Simulation summary

According to PET-OMat-S (machine-learned potential), ordered Cd0.25Zn0.75Se0.5Te0.5 [No. 160] (uniaxial strain ∥ [11-20]: +2.25%, transverse dimensions constant) (remark: without LO-TO splitting) has a highest zone-center phonon of 207 cm-1.
According to GGA-PBEsol, SrSiSn3 [Fmm2] has a volume of 27.5 Å³/atom.
According to HSE, bismuth oxyselenide [No. 139] ((110)-plane biaxial strain: +3%, cell clamped out of plane) has a computed band gap of 0.93 eV.
According to HSE, CrSnGe [No. 107] has a highest zone-centre vibration of the computed cell of 302.8 cm⁻¹ and an energy of mixing from CrSn2 and CrGe2 in the I4/mmm structure of 22.25 meV/atom.
According to GGA-PBEsol, Sr2AgAuCu2Si4 [No. 21] has a density of states within about 0.2 eV of the Fermi level of 0.308 states/eV per atom.
According to PET-MAD-S 1.6+D3(BJ) (machine-learned potential), In2SSe2 [No. 44] has a lowest optical phonon at the zone centre (negative if imaginary) of 57.80 cm⁻¹.
According to r²SCAN, Sr2FeCuO6 [R-3] (remark: doubtful) has a volume of 11.2 Å³/atom.
According to PET-OMat-S (machine-learned potential), Ta2NbC3 [P4/nmm] has a shear modulus (Hill average) of 171.7 GPa, a Young's modulus (Hill average) of 433.9 GPa, an elastic constant C11 of 525.1 GPa, an elastic constant C12 of 253.1 GPa, an elastic constant C13 of 142.6 GPa and an elastic constant C33 of 630.7 GPa.